PET-OMat-S (machine-learned potential) predicts that SrCdCu₂As₂ (#164) has a VRH shear modulus G of 22.13 GPa, an aggregate Young's modulus Y (VRH) of 59.70 GPa, a C11 of 144.4 GPa, a C12 of 59.59 GPa, a C13 of 36.07 GPa and a C33 of 77.74 GPa.

PET-OMat-S (machine-learned potential) predicts that PdRh₃Co₆ (#38) has a VRH shear modulus G of 99.65 GPa, an aggregate Young's modulus Y (VRH) of 252.4 GPa, a maximum zone-centre vibrational frequency of the computational cell of 238.4 cm^-1, an E_mix (ref. Rh₂Co₃ and Pd₂Co₃, both I4/mmm) of 17.34 meV per atom, a Hill-averaged Poisson ratio of 0.267 and a longitudinal sound speed in the polycrystalline material of 5.513 km s⁻¹.

r²SCAN predicts that Ba₂AuAs (#225) has a VRH shear modulus G of 22.51 GPa, an aggregate Young's modulus Y (VRH) of 56.69 GPa, a C11 of 80.57 GPa, a C12 of 18.59 GPa and a C44 of 18.13 GPa.

PET-OMAD-S (machine-learned potential) gives In₂ScAlAs₄ (#160) a VRH shear modulus G of 15.41 GPa, an aggregate Young's modulus Y (VRH) of 42.45 GPa, a C11 of 86.36 GPa, a C12 of 42.48 GPa, a C13 of 40.25 GPa and a C33 of 102.9 GPa.

MACE-MPA-0 (machine-learned potential) predicts that ordered Ba₀.₅Ca₀.₅IrGe₃ (#38) has a VRH shear modulus G of 33.79 GPa, an aggregate Young's modulus Y (VRH) of 89.47 GPa, a Hill-averaged Poisson ratio of 0.324, a longitudinal sound speed in the polycrystalline material of 4.051 km s⁻¹, a transverse elastic wave velocity in the polycrystal of 2.067 km s⁻¹ and a θD from elastic constants of 250.1 K.

MACE-MPA-0 (machine-learned potential) gives ZrTiCu (#129) a VRH shear modulus G of 37.99 GPa, an aggregate Young's modulus Y (VRH) of 101.3 GPa, a C11 of 142.1 GPa, a C12 of 65.50 GPa, a C13 of 91.36 GPa and a C33 of 139.0 GPa.

HSE06 gives In3SbP3As (Amm2) a VRH shear modulus G of 27.75 GPa, an aggregate Young's modulus Y (VRH) of 69.93 GPa, a Hill-averaged Poisson ratio of 0.260, a longitudinal sound speed in the polycrystalline material of 4.091 km s⁻¹, a transverse elastic wave velocity in the polycrystal of 2.329 km s⁻¹ and a θD from elastic constants of 261.1 K.

PET-OMAD-S (machine-learned potential) gives Ti₃C₂N (#139) a VRH shear modulus G of 166.5 GPa, an aggregate Young's modulus Y (VRH) of 412.0 GPa, a C11 of 476.6 GPa, a C12 of 193.2 GPa, a C13 of 115.8 GPa and a C33 of 550.0 GPa.

PBEsol predicts that Zn4SnSb (P4/mmm) has a VRH shear modulus G of 23.40 GPa, an aggregate Young's modulus Y (VRH) of 62.04 GPa, a C11 of 93.72 GPa, a C12 of 41.20 GPa, a C13 of 43.12 GPa and a C33 of 90.56 GPa.

PBEsol gives RbLiPtF6 (P312) a VRH shear modulus G of 11.39 GPa, an aggregate Young's modulus Y (VRH) of 29.85 GPa, a C11 of 40.89 GPa, a C12 of 18.32 GPa and a C13 of 18.86 GPa.

SG4 predicts that AlB3P3As (Pm) has a VRH shear modulus G of 86.80 GPa, an aggregate Young's modulus Y (VRH) of 213.6 GPa, a Hill-averaged Poisson ratio of 0.230, an empirical-model Hv of 13.11 GPa, a longitudinal sound speed in the polycrystalline material of 8.576 km s⁻¹ and a transverse elastic wave velocity in the polycrystal of 5.076 km s⁻¹.

PET-OMat-S (machine-learned potential) predicts that YLuO₃ (#155) has a VRH shear modulus G of 68.18 GPa, an aggregate Young's modulus Y (VRH) of 176.9 GPa, a C11 of 264.8 GPa, a C12 of 129.7 GPa, a C13 of 92.83 GPa and a C33 of 185.2 GPa.

SevenNet-0 (machine-learned potential) predicts that NbNi₂Mg (#123) has a VRH shear modulus G of 37.16 GPa, an aggregate Young's modulus Y (VRH) of 103.6 GPa, a C11 of 202.2 GPa, a C12 of 130.4 GPa, a C13 of 150.8 GPa and a C33 of 203.2 GPa.

PET-MAD-S 1.6 (machine-learned potential) gives MgGaAlSe2Te2 (C2) a VRH shear modulus G of 18.98 GPa, an aggregate Young's modulus Y (VRH) of 47.95 GPa, a Hill-averaged Poisson ratio of 0.263, a longitudinal sound speed in the polycrystalline material of 3.679 km s⁻¹, a transverse elastic wave velocity in the polycrystal of 2.085 km s⁻¹ and a θD from elastic constants of 224.6 K.

PET-OMat-S (machine-learned potential) gives GePb2SiC3Sn (P1) a VRH shear modulus G of 54.91 GPa, an aggregate Young's modulus Y (VRH) of 135.6 GPa, a maximum zone-centre vibrational frequency of the computational cell of 695.9 cm^-1, an E_mix (ref. GeSi₃C₃Sn and GePb₃C₃Sn, both Cm) of -4.922 meV per atom, a Hill-averaged Poisson ratio of 0.235 and a longitudinal sound speed in the polycrystalline material of 4.603 km s⁻¹.

PET-MAD-S 1.6 (machine-learned potential) gives SrTiPt₂Sn (#119) a VRH shear modulus G of 32.51 GPa, an aggregate Young's modulus Y (VRH) of 88.07 GPa, a C11 of 134.6 GPa, a C12 of 75.19 GPa, a C13 of 85.08 GPa and a C33 of 152.3 GPa.

PET-OMat-S (machine-learned potential) gives SrAgIn (#12) a VRH shear modulus G of 13.82 GPa, an aggregate Young's modulus Y (VRH) of 36.98 GPa, a Hill-averaged Poisson ratio of 0.338, a longitudinal sound speed in the polycrystalline material of 3.059 km s⁻¹, a transverse elastic wave velocity in the polycrystal of 1.513 km s⁻¹ and a θD from elastic constants of 165.6 K.

PET-OMat-S (machine-learned potential) gives In₄BAs₅ (#160) a VRH shear modulus G of 22.06 GPa, an aggregate Young's modulus Y (VRH) of 58.20 GPa, a C11 of 76.03 GPa, a C12 of 44.29 GPa, a C13 of 32.65 GPa and a C33 of 115.7 GPa.

PBEsol predicts that CdHgC4N4SeS3 (P1) has a VRH shear modulus G of 2.63 GPa, an aggregate Young's modulus Y (VRH) of 6.59 GPa, a maximum zone-centre vibrational frequency of the computational cell of 2162 cm^-1, an E_mix (ref. CdHgC₄N₄Se₄ and CdHgC₄N₄S₄, both I4̄) of -0.083 meV per atom, a Hill-averaged Poisson ratio of 0.252 and a longitudinal sound speed in the polycrystalline material of 1.580 km s⁻¹.

MACE-MPA-0 (machine-learned potential) predicts that Sc₃TiSn₂N₂ (#156) has a VRH shear modulus G of 72.02 GPa, an aggregate Young's modulus Y (VRH) of 176.8 GPa, a C11 of 206.4 GPa, a C12 of 68.81 GPa, a C13 of 53.86 GPa and a C33 of 207.9 GPa.

EAM (force field) predicts that Ti₆PdAu (#200) has a VRH shear modulus G of 17.45 GPa, an aggregate Young's modulus Y (VRH) of 49.71 GPa, a C11 of 205.1 GPa, a C12 of 62.32 GPa, a C44 of 2.85 GPa and a Hill-averaged Poisson ratio of 0.425.

PET-OMAD-S (machine-learned potential) predicts that ZrTe₄ (#124) has a VRH shear modulus G of 22.54 GPa, an aggregate Young's modulus Y (VRH) of 54.52 GPa, a C11 of 77.11 GPa, a C12 of 9.47 GPa, a C13 of 7.73 GPa and a C33 of 77.43 GPa.

PET-OMat-S (machine-learned potential) gives ordered Ti₃Ni₂In₀.₅Ga₀.₅ (#139) a VRH shear modulus G of 37.96 GPa, an aggregate Young's modulus Y (VRH) of 103.2 GPa, a maximum zone-centre vibrational frequency of the computational cell of 297.8 cm^-1, an E_mix (ref. Ti₃Ni₂Ga and Ti₃Ni₂In, both P4/mmm) of 11.76 meV per atom, a Hill-averaged Poisson ratio of 0.359 and a longitudinal sound speed in the polycrystalline material of 5.142 km s⁻¹.

PBEsol predicts that ordered Ge₀.₂₅Si₀.₇₅ (#42) has a VRH shear modulus G of 43.52 GPa, an aggregate Young's modulus Y (VRH) of 110.5 GPa, a Hill-averaged Poisson ratio of 0.269, an empirical-model Hv of 6.572 GPa, a longitudinal sound speed in the polycrystalline material of 6.794 km s⁻¹ and a transverse elastic wave velocity in the polycrystal of 3.818 km s⁻¹.